First-principles data

Crystal; System; Theory; Remark; Ionization energy [eV]
Pt4Tl2Bi3Br3; sheet, on the lattice of Pt4Tl2Bi3I3; r²SCAN; doubtful; 5.16
boron nitride (BN); free-standing 2D crystal; HSE06@PBE; -; 6.62
platinum(IV) selenide (PtSe2); free-standing 2D crystal; LAK; -; 6.02
BiScSeTe2; free-standing 2D crystal; r²SCAN; doubtful; 6.30
In2Sb2S3Te3; free-standing 2D crystal; PBE; doubtful; 4.79
In2SeS; sheet, +1% biaxial strain in its plane; PBE; doubtful; 5.98
WSSe; sheet; LDA; doubtful; 6.01
Hf3S5Te; sheet, +1.5% biaxial strain in its plane; PBEsol; -; 6.01
SnBi2Te4; free-standing 2D crystal; PBE; -; 5.16
ordered W0.75Mo0.25S2; free-standing 2D crystal, in-plane uniaxial ε = +2%, ⊥ shortest lattice translation, other dimensions kept constant; HSE06@PBE; -; 5.96
tungsten(IV) telluride (WTe2); free-standing 2D crystal, uniaxially strained in-plane by -0.8%, normal to a shortest lattice vector; r²SCAN; -; 4.79
InGaSe3; free-standing 2D crystal, uniaxially strained in-plane by -1%, normal to a shortest lattice vector; LDA; doubtful; 6.34
BiSbTe3; free-standing 2D crystal, biaxially strained in plane by +1.5%; PBE+D3(BJ); -; 5.21
zinc(II) chloride (ZnCl2); free-standing 2D crystal; r2SCAN+D3(BJ); -; 8.15
PtSSe; free-standing 2D crystal; PBEsol; doubtful; 6.33
CdMg3O4; sheet; RPBE; doubtful; 4.67
ordered Sn0.5Ge0.5Te; free-standing 2D crystal; HSEsol; doubtful; 4.15
Sn3Ge5S4Se4; free-standing 2D crystal, biaxially strained in plane by +1%; PBEsol; doubtful; 4.72
AlN; sheet, -1.6% biaxial strain in its plane; PBE; -; 5.33
In4N3Cl3; free-standing 2D crystal; HSE06@PBE; doubtful; 6.24
tungsten(IV) sulfide (WS2); free-standing 2D crystal; LAK; -; 5.87
As2Te2Se; free-standing 2D crystal; PBE+D4; -; 4.87
tin(II) oxide (SnO); free-standing 2D crystal, biaxially strained in plane by +0.8%; PBEsol; -; 5.47
tin(IV) oxide (SnO2); free-standing 2D crystal; vdW-DF2; -; 8.63